| formula | space group | case | functional | remark | result | experiment |
|---|---|---|---|---|---|---|
| Rb2FeBr5 | I4mm | - | r²SCAN | not the ground state | atomic volume 37 Å3/atom | - |
| ordered AlAs0.8Sb0.2 | Imm2 | (001)-plane biaxial strain: +3.6% | r²SCAN | - | strain-induced change in total energy 20.27 meV per atom; mean biaxial stress (tension positive) 3.607 GPa | - |
| Mg3YLu2Rh2Au | Amm2 | - | LDA | - | near-Fermi-level density of states (DOS, window half-width ≈ 0.2 eV) 0.585 states/eV per atom | - |
| AgIn2Br7 | R-3m | - | r²SCAN | - | atomic volume 29 Å3/atom | - |
| Re3Fe3Ga2 | Pmmm | - | r2SCAN-L | - | magnetic moment per atom 0.9 μB/atom | - |
| pyrite-type GeN2 | - | (001)-plane biaxial strain: +0.5% | r²SCAN | - | crystallographic density D_x 6.459 g/cm3; mean nearest-neighbour distance 1.641 Å; shortest N nearest-neighbour distance 1.458 Å; largest N–ligand distance in the first coordination shell 1.458 Å; strain component in the direction normal to (001) -0.229 % | - |
| ErRhIn5 | P4/mmm | - | PBEsol | - | atomic volume 22 Å3/atom | - |
| half-Heusler YNiBi | - | (001)-plane biaxial strain: +1% | PBEsol | - | strain-induced change in total energy 2.630 meV per atom; mean biaxial stress (tension positive) 1.981 GPa | - |
| ordered AlTa0.5Nb0.5O4 | Pnc2 | pressure: 12 GPa | PBEsol | - | theoretical lowest direct band-gap energy E_dir 3.160 eV | - |
| FeB | Pnma | - | vdW-DF-cx | - | magnetic moment per atom 0.6 μB/atom | saturation moment per atom = 0.56 μB (extrapolated to 0 K) |
| MnCo3Al2Ga2 | P4/mmm | ordering with P4/mmm symmetry, 8% of pairs unlike | MACE-MPA-0 (machine-learned potential) | - | atomic volume 12 Å3/atom | - |
| Ni2AuSn4 | R-3m | pressure: 16 GPa | PBEsol | - | near-Fermi-level density of states (DOS, window half-width ≈ 0.2 eV) 0.285 states/eV per atom | - |
| Lu4AsSb2Bi | P2/m | - | MACE-MPA-0 (machine-learned potential) | - | compression modulus 65 GPa | - |
| SrCaZnS3 | Cmcm | - | PBEsol | - | theoretical energy gap 2.3 eV | - |
| Fe3Ir | Immm | - | vdW-DF-C09 | - | near-Fermi-level density of states (DOS, window half-width ≈ 0.2 eV) 0.798 states/eV per atom; average electron speed at the Fermi level 3.392 10⁵ m/s; spin polarization near the Fermi level 4.18 %; maximum local spin moment 2.717 Bohr magnetons | - |
| TiPt2S2Se4 | P-3m1 | biaxially strained by +2% in the (0001) plane, cell otherwise fixed | vdW-DF3-opt2 | - | near-Fermi-level density of states (DOS, window half-width ≈ 0.2 eV) 0.343 states/eV per atom | - |
| CsK2F3 | P-3m1 | - | r²SCAN | doubtful | hole effective mass m_h* harmonically averaged over directions 4.027 m_e | - |
| Zr4VMo5Ir2 | Amm2 | - | r²SCAN | - | largest Zr–ligand distance in the first coordination shell 3.462 Å | - |
| La3Zn2Sn2 | Immm | - | MACE-MPA-0 (machine-learned potential) | - | G_VRH 24.14 GPa; VRH Young's modulus 62.56 GPa; Hill-averaged Poisson ratio 0.296; longitudinal wave speed c_L in a polycrystal 3.590 km s⁻¹; aggregate shear-wave velocity V_S 1.934 km s⁻¹; Debye temperature from elastic constants 209.6 K | - |
| CaFePdSi2 | I-4m2 | - | PET-OMat-S (machine-learned potential) | - | compression modulus 105 GPa | - |
| NaB6C | Amm2 | (001)-plane biaxial strain: +1% | PBEsol | - | theoretical energy gap 1.5 eV | - |
| SrCuNi2F8 | Cmmm | - | MACE-MPA-0 (machine-learned potential) | without LO-TO splitting | maximum zone-center phonon frequency (no LO-TO splitting) 436 1/cm | - |
| Gd6TaO12 | R-3 | - | PBEsol | - | atomic volume 14 Å3/atom | - |
| Mn4RuGe | Cmmm | - | PBEsol | doubtful | atomic volume 12 Å3/atom | - |